With r2SCAN, we obtain for Ti12Pt2C6N5 (space group R-3m) (remark: with spin-orbit coupling) a ΔE vs. competing phases of 41 meV/atom.
With r2SCAN, we obtain for the Zr3P(100) surface (space group P4_2/n) a specific surface energy of 1.96 J/m2.
With r2SCAN, we obtain for InSiO3 (space group C2/c) a magnetic moment per atom of 0.00 μ_B/atom.
Calculations on Ta3Ga7Al2 (space group C2/m) with r2SCAN yield a magnetic moment per atom of 0.00 μ_B/atom.
Calculations on the (011) surface of Ca4Al6O12(O2) (space group Fmm2) with r2SCAN yield a specific surface energy of 1.40 J/m2.
With r2SCAN, we obtain for AcNi2As2 (space group P2_1/m) a ΔHf of -0.86 eV per atom.
Calculations on Cu15AuB16S32 (space group P-4) with r²SCANh yield a magnetic moment per atom of 0.00 μ_B/atom.
Calculations on the Ni2SiP5(010) surface (space group C2/m) (non-spin-polarized) with r2SCAN yield a specific surface energy of 0.92 J/m2.